First-principles data

compound, system, method, remark, result
amorphous SiO2 with 4.1 OH per nm², "reaction OH* + nPrCOOH → C4H7O2* + H2O (nPrCOOH = butanoic acid), 1.45 nm² cell, gas at 10 Pa", transition-state theory on ωB97M-V//r²SCAN+rVV10, r2SCAN+rVV10 missed its lab check on sticking probabilities; one patch of a glass that a learned potential made; the slab has a lower form, "lg(r_net / s⁻¹) per site, competing pathways excluded, T = 150 °C -0.6; lg(r_net / s⁻¹) per site, competing pathways excluded, T = 250 °C -0.5; lg(r_net / s⁻¹) per site, competing pathways excluded, T = 350 °C -0.7; lg(r_net / s⁻¹) per site, competing pathways excluded, T = 450 °C -0.8"
amorphous Al2O3 with 7.2 OH per nm², "reaction O-H* + CoCp(CO)2 → O-Co(CO)2* + CpH (CoCp(CO)2 = dicarbonyl(cyclopentadienyl)cobalt), 1.11 nm² cell, gas at 10 Pa", transition-state theory on optB88-vdW//r²SCAN+rVV10, r2SCAN+rVV10 missed its lab check on sticking probabilities; includes a surface proton's move; one patch of a glass that a learned potential made; the slab has a lower form, "lg(r_net / s⁻¹) per site, competing pathways excluded, T = 150 °C -4.6; lg(r_net / s⁻¹) per site, competing pathways excluded, T = 250 °C -3.9; lg(r_net / s⁻¹) per site, competing pathways excluded, T = 350 °C -3.5; lg(r_net / s⁻¹) per site, competing pathways excluded, T = 450 °C -3.1"
a-Si₃N₄ with 4.3 NH₂/nm² and 4.3 NH/nm², "reaction Ta(NtBu)(NMe2)3 → TaC10H27N4* (in which the surface's N-Si bond parts; Ta(NtBu)(NMe2)3 = (tert-butylimido)tris(dimethylamido)tantalum), 1.16 nm² cell, gas at 10 Pa", transition-state theory on rev-vdW-DF2//r²SCAN+rVV10, "this method missed its lab check on sticking probabilities; crowded by its periodic images; its edge-sharing tetrahedra may be unusually reactive; one patch of a glass that a learned potential made; other bonds change too; the product can fall back, so it assumes a further step that takes 1 s; the slab has a lower form; with estimated vibrations", "lg(r_net / s⁻¹) per site, competing pathways excluded, T = 150 °C -8.0; lg(r_net / s⁻¹) per site, competing pathways excluded, T = 250 °C -7.3; lg(r_net / s⁻¹) per site, competing pathways excluded, T = 350 °C -6.9; lg(r_net / s⁻¹) per site, competing pathways excluded, T = 450 °C -7.7"
clean (0001) facet of Ru, "reaction RuCp2 → C10H9Ru* + H* (by C-H scission; RuCp2 = bis(cyclopentadienyl)ruthenium) at a full inhibitor layer of pyridine (bound by pyridine → pyridine*; 2.5 per nm²), 1.57 nm² cell, gas at 10 Pa", transition-state theory on rev-vdW-DF2//r²SCAN+rVV10, "not checked against measurements; assumes that the H is carried off; the inhibitors move aside, over an unknown barrier; with estimated vibrations", "lg(r_net / s⁻¹) per site, competing pathways excluded, T = 150 °C -7.1; lg(r_net / s⁻¹) per site, competing pathways excluded, T = 250 °C -5.8; lg(r_net / s⁻¹) per site, competing pathways excluded, T = 350 °C -4.9"
amorphous HfO₂ surface with an OH density of 6.7 nm⁻², "reaction O-H* + HfCp(NMe2)3 → O-Hf(C5H5)(NMe2)2* + HNMe2 (HfCp(NMe2)3 = (cyclopentadienyl)tris(dimethylamido)hafnium) at a full inhibitor layer of 2,2,6,6-tetramethyl-3,5-heptanedione (enol) (bound by Hthd + OH* → C11H19O2* + H2O; 1.7 per nm²), 1.19 nm² cell, gas at 10 Pa", transition-state theory on ωB97M-V//r²SCAN+rVV10, "not checked against measurements; from a constrained structure, not a true saddle; one patch of a glass that a learned potential made; the final products' energy is unknown; with estimated vibrations", "lg(r_net / s⁻¹) per site, competing pathways excluded, T = 150 °C -49.0; lg(r_net / s⁻¹) per site, competing pathways excluded, T = 250 °C -41.0; lg(r_net / s⁻¹) per site, competing pathways excluded, T = 350 °C -35.6"
bare W(110), "reaction SiH2(NEt2)2 → SiH(NEt2)2* + H* (SiH2(NEt2)2 = bis(diethylamino)silane), 1.13 nm² cell, gas at 10 Pa", transition-state theory on r²SCAN+rVV10, this method missed its lab check on sticking probabilities; assumes that the H is carried off; crowded by its periodic images, "lg(r_net / s⁻¹) per site, competing pathways excluded, T = 150 °C 4.3; lg(r_net / s⁻¹) per site, competing pathways excluded, T = 250 °C 4.2; lg(r_net / s⁻¹) per site, competing pathways excluded, T = 350 °C 4.2; lg(r_net / s⁻¹) per site, competing pathways excluded, T = 450 °C 4.2"
pristine TiN(100), "reaction MoO2Br2 → MoO2Br* + Br* at a full inhibitor layer of bis(dimethylamino)dimethylsilane (bound by SiMe2(NMe2)2 → SiC4H12N* + C2H6N*; 1.1 per nm²), 1.78 nm² cell, gas at 10 Pa", transition-state theory on r²SCAN+rVV10, "not checked against measurements; from a constrained structure, not a true saddle; the product can fall back, so it assumes a further step that takes 1 s; with estimated vibrations", "lg(r_net / s⁻¹) per site, competing pathways excluded, T = 250 °C 2.6; lg(r_net / s⁻¹) per site, competing pathways excluded, T = 400 °C 2.3; lg(r_net / s⁻¹) per site, competing pathways excluded, T = 550 °C 2.1"